Computed values

Q: What does r²SCAN+rVV10 give for 1,2,4-triazole adsorbed on amorphous HfO2 with 6.7 OH per nm² (coverage 0.84 per nm², intact) (remark: one small patch, and a learned potential made the glass)?
A: The shortest bond length between an N atom of the adsorbate and an Hf atom of the surface is 2.46 Å, the largest adsorption-induced change in N-H bond length is 0.012 Å, the largest adsorption-induced change in C-N bond length is -0.010 Å and the largest change in N-N bond length on adsorption is -0.003 Å.